Compound & Symmetry & Case & Theory & Result \\
\hline
SrCa3Ge2 & Pmc21, No. 26 & manganese substituting for calcium, site 2a at 0 0.33 0.37, in the growth that favours it most & r2SCAN with HSE06 band edges & defect formation energy of the 0 charge state for E_F at the valence band edge 0.71 eV \\
Mn6FeIr & P4/mmm, No. 123 & - & r²SCAN & principal EFG component V_zz at the Ir site -4.90 ×10²¹ V/m²; electric field gradient asymmetry η at the iridium nucleus 0.46; abs(C_Q) for Ir 96.8 MHz; highest NQR transition frequency for Ir 50.0 MHz \\
FePd5As & P4/mmm, No. 123 & - & r2SCAN+SOC & μ_orb of Fe (spins ∥ c) 0.067 Bohr magnetons \\
NiAlS2 & I212121, No. 24 & - & r²SCAN & √⟨u²⟩ per Cartesian component for Ni at 298 K 0.110 Å; √⟨u²⟩ per Cartesian component for Al at 298 K 0.092 Å; √⟨u²⟩ per Cartesian component for S at 298 K 0.090 Å \\